revTPSS predicts that gallium on the carbon site (site 1 of 2) in SnC3O8 (space group C2) (1 in every 6 substituted) has a total spin moment m_s of the cell of 1 μB and a max. atomic spin moment m_s of 0.305 μB.
r2SCAN meta-GGA gives indium on the gallium site in GaKF4 (space group I-4m2) (1 in every 5 substituted) (remark: doubtful) a ΔE_sub of 0.88 eV.